Compound & Space group & Functional & Remark & Maximum zone-center phonon frequency (no LO-TO splitting) [cm^-1] \\
\hline
WSeO6 & P4/mmm & PET-OMat-S (machine-learned potential) & without LO-TO splitting & 815 \\
HgZnSSe & R3m & Stillinger-Weber (force field) & without LO-TO splitting & 425 \\